First-principles data

AFQMC on the volume (against r²SCAN) predicts that rhombohedral MoW2MgN6 in R3m has a correction by AFQMC to the volume of -0.2 %.
AFQMC on the volume (against r²SCAN+rVV10) gives orthorhombic TiK2O2S in Cmcm a correction by AFQMC to the volume of 1.3 %.
AFQMC on the volume (against r²SCAN) gives LuZrO3F in P21 a correction by AFQMC to the volume of 0.7 %.
AFQMC on the volume (against r²SCAN+rVV10) predicts that tetragonal MoAgCsS4 in I-4 has a correction by AFQMC to the volume of -0.2 %.
AFQMC on the volume (against r²SCAN) gives LuOF in P21/c a correction by AFQMC to the volume of 3.0 %.
AFQMC on the volume (against r²SCAN) gives monoclinic Zn2As2O7 in C2/m a correction by AFQMC to the volume of 0.1 %.
AFQMC on the volume (against r²SCAN) predicts that reidite (ZrSiO4) in I4_1/a has a correction by AFQMC to the volume of -0.9 %.
AFQMC on the volume (against r²SCAN+rVV10) predicts that cubic Cs2Te in Fm-3m has a correction by AFQMC to the volume of -0.3 %.